DFT results

Formula, Space group, Case, Functional, Remark, Result
triclinic Bi2In2S5O, P1, -2.25% biaxial strain in the (010) plane, r²SCAN+SOC, -, strain energy 6.956 meV per atom; half-trace of the in-plane stress tensor (compression negative) -2.131 GPa
TiSi2-type RuAl2, -, +1% biaxial strain in the (100) plane, r²SCAN+SOC, -, strain energy 3.457 meV per atom; half-trace of the in-plane stress tensor (compression negative) 3.951 GPa
tetragonal K2HgSnSe4, I-42m, "+3% biaxial strain in the (001) plane, other dimensions held", r²SCAN+rVV10, -, strain energy 8.135 meV per atom; half-trace of the in-plane stress tensor (compression negative) 1.475 GPa
orthorhombic SrO3, Aea2, +1.5% shear strain between [100] and [010], r²SCAN+D4, -, strain energy 0.326 meV per atom; shear stress component 0.493 GPa
orthorhombic Sc2AlN3, Immm, -0.5% uniaxial strain along [001], GGA-PBEsol, -, "strain energy 0.374 meV per atom; σ (uniaxial, tension positive) -2.146 GPa"
orthorhombic NiSi2P3, Imm2, +3% uniaxial strain along [100], MACE-MPA-0 (machine-learned potential), -, "strain energy 3.462 meV per atom; σ (uniaxial, tension positive) 2.163 GPa"
orthorhombic Sn2CN4, Aea2, +2.4% uniaxial strain along [001], BLYP, -, "strain energy 2.744 meV per atom; σ (uniaxial, tension positive) 1.835 GPa"
monoclinic Sr4HfPbO8, P2/m, +4.5% shear strain between [001] and [010], GGA-PBEsol, -, strain energy 5.837 meV per atom; shear stress component 2.770 GPa
rhombohedral AlBAs2, R3m, -2% biaxial strain in the (0001) plane, LDA, -, strain energy 9.390 meV per atom; half-trace of the in-plane stress tensor (compression negative) -4.385 GPa
hexagonal lanthanum sesquioxide, -, -1% uniaxial strain along [1-100], r²SCAN, -, "strain energy 0.490 meV per atom; σ (uniaxial, tension positive) -0.910 GPa"
trigonal Mg3Cd3Se5Te, P3m1, "-2.4% uniaxial strain along [0001], other dimensions held", vdW-DF2, -, "strain energy 4.010 meV per atom; σ (uniaxial, tension positive) -1.656 GPa"
rhombohedral In2Al5P3As4, R3m, -3% uniaxial strain along [0001], LDA, -, "strain energy 8.381 meV per atom; σ (uniaxial, tension positive) -3.907 GPa"
IrSnTe, P21/c, -4.5% biaxial strain in the (001) plane, GGA-PBEsol, doubtful: two programs disagree under PBEsol, strain energy 80.29 meV per atom
In2GaAl2P5, I-4m2, +1.5% shear strain between [110] and [001], GGA-PBEsol, -, strain energy 0.817 meV per atom; shear stress component 0.784 GPa
2H-YCuO2, -, +1.6% uniaxial strain along [0001], r²SCAN+D3(BJ)-ATM, -, "strain energy 2.704 meV per atom; σ (uniaxial, tension positive) 3.597 GPa"
tetragonal Al3PSb2, I-4m2, -3% biaxial strain in the (001) plane, PET-OMAD-S (machine-learned potential), -, strain energy 13.01 meV per atom; half-trace of the in-plane stress tensor (compression negative) -2.729 GPa